Simulation summary

We ran r2SCAN on La4In3Sn (I4/mmm) and found that its real part of the dielectric function at 633 nm is -7.5 and its ε″(633 nm) is 20. We ran r2SCAN on In2AgMg8 (P4/mmm) and found that its real part of the dielectric function at 633 nm is -30 and its ε″(633 nm) is 19. We ran r2SCAN on GaAg3Ca2Ge4 (P-4m2) and found that its real part of the dielectric function at 633 nm is 2.5 and its ε″(633 nm) is 18. We ran r2SCAN on niccolite (nickel arsenide) and found that its real part of the dielectric function at 633 nm is -12 and its ε″(633 nm) is 17. We ran r2SCAN on Ti3C2S (P63/mmc) and found that its real part of the dielectric function at 633 nm is 1.1 and its ε″(633 nm) is 15. When La2CuIn2 (C2/m) is calculated with r2SCAN, the real part of the dielectric function at 633 nm is -0.14 and the ε″(633 nm) is 19. When Li2Pd3Al (P-3m1) is calculated with r2SCAN, the real part of the dielectric function at 633 nm is -11 and the ε″(633 nm) is 15. We ran r2SCAN on CaRuPd2Ga4 (R-3m) and found that its real part of the dielectric function at 633 nm is 0.58 and its ε″(633 nm) is 18. We ran r2SCAN on Ga4RuY (P21/m) and found that its real part of the dielectric function at 633 nm is -0.10 and its ε″(633 nm) is 23. We ran r2SCAN on Sn2In2Sr (I4/mmm) and found that its real part of the dielectric function at 633 nm is 4.9 and its ε″(633 nm) is 25. When La8Ge3Te4S (R-3m) is calculated with r2SCAN+rVV10, the real part of the dielectric function at 633 nm is 6.0 and the ε″(633 nm) is 7.1. We ran r2SCAN on CoNi3Cu (R3m) and found that its real part of the dielectric function at 633 nm is -12 and its ε″(633 nm) is 20. We ran r2SCAN on GaRh3Mg2 (P-3m1) and found that its real part of the dielectric function at 633 nm is -3.0 and its ε″(633 nm) is 15. When UCo5 (R-3m) is calculated with r2SCAN, the real part of the dielectric function at 633 nm is -1.4 and the ε″(633 nm) is 29. We ran r2SCAN on HfZr5Al3 (P63/mcm) and found that its real part of the dielectric function at 633 nm is 7.4 and its ε″(633 nm) is 20. We ran r2SCAN on Au2RhIn (P4/mmm) and found that its real part of the dielectric function at 633 nm is -0.14 and its ε″(633 nm) is 17. We ran r2SCAN on InZn4Ag4 (I4/mmm) and found that its real part of the dielectric function at 633 nm is -20 and its ε″(633 nm) is 13. When CuTiGeSi (P4/nmm) is calculated with r2SCAN, the real part of the dielectric function at 633 nm is 1.8 and the ε″(633 nm) is 23. We ran r2SCAN on Pt12Mg3Si (P4/mmm) and found that its real part of the dielectric function at 633 nm is 0.29 and its ε″(633 nm) is 36. We ran r2SCAN on BiNi4La2Sb3 (P-4m2) and found that its real part of the dielectric function at 633 nm is 1.9 and its ε″(633 nm) is 16. When Ga2Mg5Sr (Immm) is calculated with r2SCAN, the real part of the dielectric function at 633 nm is -8.7 and the ε″(633 nm) is 28. We ran r2SCAN on Au5MgSr (I-4m2) and found that its real part of the dielectric function at 633 nm is -12 and its ε″(633 nm) is 19. We ran r2SCAN on Y2Ni3CuSi4 (P-4m2) and found that its real part of the dielectric function at 633 nm is -1.2 and its ε″(633 nm) is 11. We ran r2SCAN on Al6NiCa (P4/mmm) and found that its real part of the dielectric function at 633 nm is 5.2 and its ε″(633 nm) is 19. When NiHf6Ge2 (P-62m) is calculated with r2SCAN, the real part of the dielectric function at 633 nm is -0.55 and the ε″(633 nm) is 23. When YHf4N6 (Cmcm) is calculated with r2SCAN, the real part of the dielectric function at 633 nm is 3.9 and the ε″(633 nm) is 0.91. When Au3AgLa3 (Imm2) is calculated with r2SCAN, the real part of the dielectric function at 633 nm is -7.5 and the ε″(633 nm) is 11. When Pd4Ca2Ge3Si (P-4m2) is calculated with r2SCAN, the real part of the dielectric function at 633 nm is -12 and the ε″(633 nm) is 11. We ran r2SCAN on Al3AuLa2 (P63/mmc) and found that its real part of the dielectric function at 633 nm is -2.7 and its ε″(633 nm) is 25. When Ca2Pd4SbAs3 (P-4m2) is calculated with r2SCAN, the real part of the dielectric function at 633 nm is -7.5 and the ε″(633 nm) is 8.6. We ran r2SCAN on Zn4AuZr5 (P4/mmm) and found that its real part of the dielectric function at 633 nm is 1.5 and its ε″(633 nm) is 24. When LaWMoSi2C (Pmmm) is calculated with r2SCAN, the real part of the dielectric function at 633 nm is 3.0 and the ε″(633 nm) is 24.